DFT results

DFT (LDA) gives lutetium substituting for scandium (Lu_Sc) in ScNbCo2Sb2 in R3m (1 of 4 replaced) a substitutional energy of 0.40 eV.
DFT-PBE predicts that a (001) slab of FeSi-type CoSi (4.4 Å thin film) (remark: doubtful: it includes the strain energy of another functional's geometry) has a surface formation energy of 1.84 J/m².
DFT-r2SCAN gives a neutral selenium-on-tellurium antisite defect (Se_Te) (site 1 of 3) in Ge2SeTe in Cm (periodic cell with 36 atoms) a theoretical widest gap in the density of states around E_F of 0.420 eV and a theoretical HOMO-LUMO gap of 0.420 eV.
MACE-MPA-0 (machine-learned potential) predicts that Hf3S3TeSe2 in P31m (remark: doubtful: it includes the strain energy of another functional's geometry) has a formation energy per atom of -1.37 eV per atom.